Simulation summary

Zn4SSeTe2 (space group No. 156) by r²SCAN -> hole mass (harmonic mean over directions) 0.305 m_e
KPbIrH6 (space group P3m1) by GGA-PBEsol (remark: doubtful) -> hole mass (harmonic mean over directions) 1.312 m_e